IrTeI in F-43m was studied in r²SCAN+rVV10, where its calculated density equals 8.42 g/cm^3, its E_compound − E_competing phases equals 53 meV atom⁻¹ and its E_coh equals 4.07 eV per atom. Within DFT (r2SCAN), Ca4LaSbTe4 in Cmcm is found to have a calculated density of 4.65 g/cm^3, an E_compound − E_competing phases of 38 meV atom⁻¹ and an E_coh of 4.20 eV per atom. A15 Mo3Ir was studied in DFT (PBE), where its calculated density equals 12.84 g/cm^3, its E_compound − E_competing phases equals 68 meV atom⁻¹, its E_coh equals 6.67 eV per atom and its N(EF) equals 1.27 per eV per atom. CrSi2 in I4/mmm was studied in DFT (r2SCAN), where its calculated density equals 5.16 g/cm^3, its E_compound − E_competing phases equals -123 meV atom⁻¹, its E_coh equals 4.54 eV per atom and its N(EF) equals 0.05 per eV per atom. Experimentally, CrSi2 (hexagonal, P6222) has a density of 5 g/cm³ (theoretical density).